First-principles data

BaB2Se4 (Cc), boron vacancy (V(B)), site 4a at 0.31 0.14 0.59
functional: r2SCAN+rVV10 with HSE06 band edges
charge-state transition level (−2/−3) referenced to the VBM: 2.43 eV
charge-state transition level (−2/−3) under the CBM: 0.49 eV

yttrium palladium silicide (Y4Pd3Si) (Pmm2), (010) surface plane, terminated by Y2Pd2 over Y2PdSi and, on the other side, terminated by Y2PdSi over Y2Pd2
functional: DFT (r2SCAN)
averaged surface energy E_surf: 1.30 J/m²
isotropic part of the mean tensile surface stress: 1.2 N/m

I-Cu2WS4, nitrogen at the sulfur position (N(S)), in the growth that favours it most
functional: r2SCAN+rVV10 with HSE06 band edges
ΔH_f (E_F = E_VBM + E_g/2): 2.70 eV

zircon-type HfSiO4, hydrogen-fluorine pair (H(i)–F(O))
functional: hybrid DFT (HSE06)
remark: some electrons of F_O–H_i(-4) may be the host's own
total magnetic moment in charge state -4: 0 μB

Ca5Si2O8(CO3) (P21/c), (10-1) surface plane, terminated by 2 Ca over CaO2, from the bulk band edges
functional: DFT (r2SCAN)
ionisation energy: 4.99 eV

zinc-blende InP (F-43m), S on P's site next to Sn on In's site
functional: DFT (r2SCAN)
charge-state transition level (+2/0) referenced to the VBM: 0.85 eV

Sr2ZnBiP (P21/m), La on Sr's site, site 2e at 0.23 0.25 0.97
functional: r2SCAN+rVV10 with HSE06 band edges
unpaired-electron count n_unp at a net charge of +1: 0.00
unpaired-electron count n_unp at a net charge of 0: 1

tantalum vanadium telluride (TaVTe4) (P2/m)
functional: r2SCAN+rVV10
monolayer strain on release from the crystal: 0.0 %
center-to-center distance between adjacent layers in the bulk: 7.01 angstrom
minimum interlayer atom–atom distance: 4.06 angstrom

HgBeSe2 (Pna21), interstitial Se
functional: r2SCAN with HSE06 band edges
PL band width W(300 K) for electron capture by the +1 state: 0.34 eV

Bi1.889In0.111Se3 (R-3m), random alloy
functional: hybrid DFT (HSE06)
E_g to the CB edge at the BZ-boundary k-point (0, 0, 1.5): 1.15 eV

CsCl-type HfPd(110), terminated by HfPd over HfPd
functional: DFT (r2SCAN)
WF: 3.95 eV

Ba2AgTeO6(001) (I4/m), terminated by half a layer of Ba over O
functional: DFT (r2SCAN)
site-projected magnetic moment of the outermost Ag atoms: 0.00 μB

Zn2P2S6 (C2/m), (110) surface, ending in S over Zn, S, S and P
functional: r2SCAN+rVV10
direction-averaged surface stress (tensile positive): 0.2 N/m

C12H8Ag2FeN8(001) (C2/c), terminated by half a layer of Ag over CH
functional: r2SCAN+rVV10
specific surface energy: 0.33 J/m²

C12H12Cl4Cu2N6(001) (C2/c), terminated by H over CH, H (out of CuH), C (out of C2H), C, Cl, N, C (out of CCl), CH (out of C2H), Cu (out of CuH), C and NH2Cl
functional: r2SCAN+rVV10
direction-averaged surface stress (tensile positive): 0.3 N/m

copper manganese sulfide (Cu3MnS4) (I-42m), (001) surface plane, terminated by half a layer of Cu over 2 S
functional: DFT (r2SCAN)
direction-averaged surface stress (tensile positive): -0.5 N/m